Simulation summary

DFT-r2SCAN gives an O atom (bonded to 4 In; 2.99 Å from the defect) at an O vacancy holding two H (charge 0; as two H on metals; the missing O was bonded to 2 In and 1 Ga; nearest metals Ga at 1.8 Å, In at 2.3 Å, In at 2.4 Å, Ga at 3.2 Å and Ga at 3.4 Å) in low-density amorphous InGaZnO4 (5.24 g/cm³) (remark: such values missed their lab check; a learned potential made the glass) a ¹⁷O QCC (C_Q) of 3.24 MHz and a quadrupole asymmetry parameter η of 0.66.